| Crystal | Symmetry | Functional | Result |
|---|---|---|---|
| NaGeSbTe3 | P3m1 | the study of doping limits (r2SCAN+rVV10, against HSE06's band edges) | n-type pinning energy below the CBM 0.82 eV; p-type Fermi-level pinning energy above the valence-band maximum 0.28 eV |
| LuCsS$_{2}$ | R$\bar{3}$m | the study of doping limits (r2SCAN+rVV10, against HSE06's band edges) | n-type pinning energy below the CBM -0.78 eV; p-type Fermi-level pinning energy above the valence-band maximum -0.36 eV |
| B1 lithium hydride | - | the study of doping limits (r2SCAN, against HSE06's band edges) | n-type pinning energy below the CBM -0.05 eV; p-type Fermi-level pinning energy above the valence-band maximum 1.97 eV |
| chalcopyrite magnesium germanium diarsenide | - | the study of doping limits (r2SCAN, against HSE06's band edges) | n-type pinning energy below the CBM 0.10 eV; p-type Fermi-level pinning energy above the valence-band maximum 0.13 eV; larger of the n-type and p-type doping limits 0.13 eV |
| chalcopyrite SnMgAs$_{2}$ | - | the study of doping limits (r2SCAN+rVV10, against HSE06's band edges) | n-type pinning energy below the CBM -0.23 eV; p-type Fermi-level pinning energy above the valence-band maximum 0.35 eV; lower of the two doping limits, each measured into the gap from its band edge -0.23 eV |
| YKTe$_{2}$ | R$\bar{3}$m | the study of doping limits (r2SCAN+rVV10, against HSE06's band edges) | n-type pinning energy below the CBM -0.76 eV; p-type Fermi-level pinning energy above the valence-band maximum -0.35 eV |
| Ba$_{2}$SbBr | R$\bar{3}$m | the study of doping limits (r2SCAN+rVV10, against HSE06's band edges) | n-type pinning energy below the CBM -0.43 eV; p-type Fermi-level pinning energy above the valence-band maximum 0.35 eV |
| SrBa$_{3}$O$_{4}$ | Pm$\bar{3}$m | the study of doping limits (r2SCAN, against HSE06's band edges) | n-type pinning energy below the CBM 0.41 eV |
| Cu2SnCl4 | I422 | the study of doping limits (r2SCAN+rVV10, against HSE06's band edges) | n-type pinning energy below the CBM 1.69 eV |
| LaRhO3 | R-3c | the study of doping limits (r2SCAN, against HSE06's band edges) | n-type pinning energy below the CBM 0.66 eV |
| SnCdF$_{4}$ | C2/c | the study of doping limits (r2SCAN, against HSE06's band edges) | n-type pinning energy below the CBM 0.90 eV; p-type Fermi-level pinning energy above the valence-band maximum 1.76 eV |